baddeleyite-type hafnium oxide, Va_O center, O site with 4 Hf ligands, mean bond length 2.20 Å, net spin moment 1 μB when the charge is -1 and 2 μB when it is -2 by DD-r2SCAN (remark: the spin is unsure; such values missed their lab check) -> optical ionization energy (vertical) for electron detrapping from charge -2 1.20 eV